formula & space group & theory & calculated smallest direct gap [eV] & calculated fundamental gap including spin–orbit effects [eV] \\
\hline
bismuth tungsten oxide (Bi$_{6}$WO$_{12}$) & R$\bar{3}$, rhombohedral & HSE06 hybrid DFT & 3.67 & 2.82 \\